First-principles data

formula	symmetry	theory	average distance between V and its 14 nearest neighbours [Å]	average distance between Ta and its 14 nearest neighbours [Å]
FeIrTa2V4	#6	r²SCAN	2.811	2.819